Computed values

[PBE] titanium monosilicide (TiSi) (No. 65), -2.4% uniaxial deformation along [001] (remark: without LO-TO splitting): maximum zone-center phonon frequency (no LO-TO splitting) = 368 cm^-1